[LDA] NpPd3(0001) surface in P63/mmc, no. 194, slab thickness = 16.5 Å: E_vac − E_F = 4.20 eV